{"compound": "MnP-type MoAs", "method": "r²SCAN", "DOS(EF) [per eV per atom]": 0.51}
{"compound": "Au1 La6 S5", "space_group": "C2/m, No. 12", "method": "r2SCAN+rVV10", "DOS(EF) [per eV per atom]": 0.54}
{"compound": "B2 Ru5 Si1 Ta2", "space_group": "P4/mbm, No. 127", "method": "r²SCAN", "DOS(EF) [per eV per atom]": 0.29}
{"compound": "MoPt3", "space_group": "Pmmn", "method": "r²SCAN", "DOS(EF) [per eV per atom]": 0.71}
{"compound": "Ag1 Cr1 O8 P2", "space_group": "P-1, No. 2", "method": "r2SCAN+U", "DOS(EF) [per eV per atom]": 0.046}
{"compound": "Sc4C2SbSe", "space_group": "P-6m2", "method": "r²SCAN", "DOS(EF) [per eV per atom]": 0.17}
{"compound": "Ir2 Mg1 Zn1", "space_group": "C2/m, No. 12", "method": "r²SCAN", "DOS(EF) [per eV per atom]": 0.36}
{"compound": "C1 Cr1 Fe1 Sc2 Si2", "space_group": "Cm, No. 8", "method": "r²SCAN", "DOS(EF) [per eV per atom]": 0.42}